First-principles data

trigonal LaGeI in P-3m1, geometry optimized at the r²SCAN level; r2SCAN with spin–orbit coupling (remark: without dispersion, so weakly bound layers or chains may lie too far apart); mean Fermi velocity: 5.32 ×10⁵ m/s
a-TiO2 slab with 4.1 surface OH per nm², reaction C4H9S* → C4H8 + S* + H* at a full inhibitor layer of butanethiol (bound by BuSH + OH* → C4H9S* + H2O; 2.7 per nm²), 1.46 nm² of surface per supercell; HSE06-D3(BJ)//r2SCAN+rVV10 (remark: r2SCAN+rVV10 missed its lab check on layers' densities and losses; one patch of a glass that a learned potential made); activation barrier: 2.38 eV
amorphous In-Ga-Zn oxide (In:Ga:Zn = 1:1:2), Zn atom (bonded to 4 O; 3.93 Å from the defect) at interstitial H (charge -1; as a hydroxyl; nearest metals Ga at 2.3 Å, Zn at 2.4 Å, Zn at 2.5 Å, Zn at 2.5 Å and In at 3.1 Å); HSE06 on r2SCAN geometries (remark: such values missed their lab check; a learned potential made the glass; it may ionize in a larger cell; metals trap two of the electrons, and in HSE06 such forms are almost never as stable as charge +1); quadrupole coupling C_Q of ⁶⁷Zn: 22.1 MHz
(O2)_i in a-InGaZnO4 (3 K/ps quench); DD-PBE0 (remark: a learned potential made the glass; not checked against measurements, and a related check on crystals missed); standard deviation over sites beside voids of the transition level (0/-2): 0.20 eV; standard deviation over sites beside voids of the transition level (0/-1): 0.25 eV; standard deviation over sites beside voids of the transition level (-1/-2): 0.23 eV
AlH(N(CH3)2)2(ad) on the (110) face of CoAl ending in a mixed Al–Co layer; detailed balance with unit sticking on r2SCAN+rVV10//rev-vdW-DF2 (remark: the same calculation in rev-vdW-DF2 missed its lab check on binding energies; some starts fell apart, so it may be short-lived; the slab's lower magnetic state isn't used); log10 of the desorption rate constant in s⁻¹ (200 °C): -18.4; log10 of the desorption rate constant in s⁻¹ (300 °C): -11.9; log10 of the desorption rate constant in s⁻¹ (400 °C): -7.3
m-HfO2, substitutional tin impurity at the hafnium site paired with an oxygen monovacancy, 3-fold Hf-coordinated O site, mean distance 2.08 Å, total magnetic moment 1 μB for q = -1 and 0 μB for q = -2; r²SCAN (remark: this method missed its lab check); transition level above valence band (-1/-2): 4.34 eV; transition level below conduction band (-1/-2): 0.24 eV
gas-phase dissociative electron attachment e⁻ + Ru(C2Me2)(CO)4 → Ru(CO)4⁻ + MeC≡CMe, C2Me2: 2-butyne; r2SCAN-D4//ωB97X-D3(BJ) (remark: not checked against measurements); thermochemical threshold energy at 0 K: -1.00 eV
α-AlF3 (11-20) surface, reaction Al* + 3 F* + 3 SiH4(g) → Al vacancy + AlH3(g) + 3 SiH3F(g) at a top Al atom (originally bonded to 5 F), periodic surface cell, 1.39 nm² in area; rev-vdW-DF2//r2SCAN+rVV10 (remark: r2SCAN+rVV10 missed its lab check on which materials etch); overall reaction energy per atom removed: 5.33 eV
clean monoclinic ZrO2(-111) surface after O-to-S exchange at 5.3 sites per nm², periodic surface cell, 1.33 nm² in area; r2SCAN+rVV10 (remark: from a provisional projection); mean S-Zr ICOHP (added S bonded to 3 Zr): -3.52 eV; mean S-Zr bond order ICOBI (added S bonded to 3 Zr): 0.65
gas-phase dissociation SiMe(NC4H8)⁺ → Si(NC4H8) + CH3⁺, ligand: pyrrolidino; ωB97M-V//ωB97X-D3(BJ) (remark: not checked against measurements); dissociation energy at 0 K: 5.43 eV
clean Mo(110), Ga atom (in C4H10Ga; bonded to 2 C, and to 4 Mo of the surface) of reacted GaEt3 (split into C4H10Ga (on Mo) and C2H5 (on Mo)), coverage = 0.89/nm2; r2SCAN on r2SCAN+rVV10 geometries (remark: other products may be lower); Bader charge of Ga (ground state): 0.44 e; Bader charge of Ga (with the core hole, counting its charge): 0.32 e; adsorbate's gain of Bader electrons with the core hole (which overstates the charge transfer): 1.07
amorphous In-Ga-Zn oxide (In:Ga:Zn = 1:3:6), Zn atom (neighbours O at 1.90, 1.94, 2.02 and 2.04 Å; nearest metal Ga at 2.88 Å; 4.12 Å from the defect) at interstitial H (charge 0; as H on metal; nearest metals Zn at 1.7 Å, In at 2.3 Å, Zn at 2.5 Å, Ga at 2.6 Å and Ga at 3.2 Å); r²SCAN (remark: a learned potential made the glass; the structure isn't a minimum in HSE06; this form is never the stable one in HSE06); net s spin on the atom (in its PAW sphere): 0.000 electrons; net p spin on the atom (in its PAW sphere): 0.006 electrons; net d spin on the atom (in its PAW sphere): 0.016 electrons
N_O in amorphous In-Ga-Zn-O (In:Ga:Zn = 2:1:1), O site with Zn–O = 1.94 Å and In–O = 2.12, 2.14, 2.19 Å before defect formation, EF = E_CBM, chemical potentials from ½N2 and ½O2; DD-PBE0 (remark: a learned potential made the glass; not checked against measurements, and a related check on crystals missed; one site in one model); formation energy (charge +1): 6.09 eV; formation energy (charge -1): 3.59 eV
polar orthorhombic (Pca21) HfO2 with Ta on 6.25% of the cation sites and N on 3.12% of the anion sites, σ = 0, Hf30Ta2O62N2 SQS (one configuration), monodomain, direction 1 = longest axis, direction 3 = +P defined from the fluorite structure; r2SCAN+rVV10 (remark: not checked against measurements); elastic constant C44: 98 GPa; elastic constant C55: 99 GPa; elastic constant C66: 140 GPa
a single Mo adatom on Fe(110); RPBE (remark: functionals disagree on its spin); distance to the nearest Fe atom (at its lowest site): 2.24 Å; height above the clean surface's outermost atom (at its lowest site): 1.61 Å; Bader charge (at its lowest site): 0.17 e; magnitude of its Hirshfeld spin moment (at its lowest site): 1.54 μB
reaction CCHCH2CCCHCHC* + O* → CCHCHCCCH2CC* + OH* on the Ir(211) surface; optB88-vdW//rev-vdW-DF2 (remark: the same calculation in rev-vdW-DF2 missed its lab check); activation barrier from the separately adsorbed reactants: 1.97 eV